DFT results

Formula; Symmetry; System; Method; Remark; Workfunction [eV]
Ta5VMo4; P4/mmm; (110) surface, 9.0 Å film; r²SCAN+SOC; -; 4.7
TiVGe; I4/mmm; (001) slab, slab thickness = 6.9 Å; v2-sregTM; -; 3.6
HfTaS2Se2; C2/m; isolated sheet, 1L nanosheet; rVV10; doubtful; 5.1
RuB; Immm; (010) surface, 7.4 Å film; DFT-r2SCAN; -; 5.5